{"formula": "MgZnGeSe4", "sg": "I-4, #82", "xc": "DSH", "computed band gap [eV]": 3.44}